Simulation summary

compound; space group; theory; theoretical Eg (direct) [eV]; theoretical Eg^SOC [eV]; theoretical density [g/cm3]; E_compound − E_competing phases [meV per atom]
Sn3WSe5; Pc; HSE06+D3; 1.16; 0.95; 7.31; 41